crystal & space group & system & method & remark & anisotropic ¹⁹³Ir hyperfine constant b (A∥ = a + 2b) [MHz] \\
\hline
zinc-blende GaAs & - & interstitial Ir (Ir$_\text{i}$), charge +2, spin 1/2, about Cs symmetry, nucleus: Ir with 4 As at 2.42 to 2.46 Å and 1 Ga at 2.43 Å, part of the defect and with the most spin & PBEsol on HSE06 geometries & transition-metal guests' couplings missed their lab check; the orbital term is left out, and may be large; the isotropic part lacks core polarization & 15.1 \\
wurtzite GaN & No. 186 & Ir on the Ga site (IrGa), charge 0, spin 1, about Cs symmetry, nucleus: Ir with 4 N at 2.02 to 2.13 Å, part of the defect and with the most spin & HSE06 & transition-metal guests' couplings missed their lab check; the orbital term is left out, and may be large; the isotropic part lacks core polarization; in a test radical the isotropic part was over 25% off the all-electron value & -16.5 \\